Simulation summary

perovskite YGaO3, (001)-oriented surface by r2SCAN+rVV10 => E_surf 1.8 J m⁻²
monoclinic Ni2Rh3 [C2/m, no. 12], (110)-oriented surface by r²SCAN => E_surf 2.4 J m⁻²
hexagonal TcRu3 [P63/mmc, no. 194], (0001)-oriented surface by r²SCAN => E_surf 2.8 J m⁻²
Zn2Mo3O8 [P63mc], (10-10) surface by r2SCAN+U+rVV10 => E_surf 2.2 J m⁻²